According to DFT (PBE), the (100) tetragonal ordered MgSn0.5Si0.5N2 surface in I-4 (slab thickness = 4.7 Å) has a calculated minimum vertical band gap of 0.878 eV. At the DFT (PBEsol) level, the (010) rhombohedral Pb4SnSe5 surface in R-3m (slab thickness = 4.3 Å) shows an electron affinity (EA) of 3.33 eV. According to DFT (PBE), the (010) beta-Ga2Se3 surface in Cc (slab thickness = 5.8 Å) has an IP of 5.49 eV. According to DFT (PBEsol), the (001) monoclinic FeVSi2 surface in P21 (slab thickness = 9.1 Å) (remark: doubtful) has a DOS within ~0.2 eV of EF of 0.790 states/eV per atom. According to DFT (PBEsol), the (100) α-cristobalite GeO2 surface in P41212 (slab thickness = 9.9 Å) has an IP of 8.28 eV. According to MACE-MPA-0 (machine-learned potential), zinc-blende GaP in F-43m has a longitudinal acoustic velocity (polycrystalline average) of 5.810 km s⁻¹, a transverse wave speed cT in a polycrystalline solid of 3.209 km s⁻¹ and a Debye temperature (elastic) of 386.5 K. In experiments on GaP (F-43m), the longitudinal speed of sound is 6.32 km/s (298 K), the transverse speed of sound is 3.75 km/s and the Debye temperature is 445 K (cubic, 300 K). At the DFT-LDA level, a neutral hydrogen interstitial defect in trigonal TaMoSe2Te2 in P3m1 (periodic cell with 24 atoms) shows a DOS within ~0.4 eV of EF of 0.303 states/eV per atom. At the MACE-MPA-0+D3(BJ) (machine-learned potential) level, a neutral S-on-Se antisite in W4S7Se in P3m1 (48-atom cell, from the pure elements) shows a formation energy E_f of -0.61 eV. According to rev-vdW-DF2, a neutral tungsten antisite on the molybdenum site in orthorhombic ordered W0.5Mo0.5Se2 in Pmmn (24 atoms per supercell, pure elements as reference) has a formation energy E_f of 0.40 eV. At the SevenNet-l3i5 (machine-learned potential) level, the (100) surface of VTaO4 in I-4m2 (3.9 Å film) shows an E_surf of 0.65 J/m^2. At the DFT (PBE) level, orthorhombic TiNbSiGe in Pmmn shows a volume of 16.0 A^3/atom. According to DFT-LDA, a neutral N interstitial in TaMoN2 in P-3m1 (36-atom cell) has a largest displacement of a host atom of 0.535 Å. According to DFT (PBEsol), the (11-20) CuPt-ordered InSb0.5As0.5 surface (slab thickness = 8.9 Å) has an IP of 4.74 eV. According to DFT (PBE), the (11-20) trigonal CaCd2As2 surface in P-3m1 (slab thickness = 4.5 Å) has an average nearest-neighbor distance of 2.744 Å, a vertical distance between the film's topmost and bottommost nuclei of 2.549 Å and a minimum atomic pair distance r_min of 2.692 Å. According to PET-MAD-S 1.6 (machine-learned potential), a neutral C interstitial in RuO2 in P42/mnm (24-atom cell, Ru-rich) has a formation energy E_f of 2.85 eV. According to RPBE, monoclinic Sr3Zn4Sb4 in C2/m has a DOS within ~0.4 eV of EF of 0.358 states/eV per atom.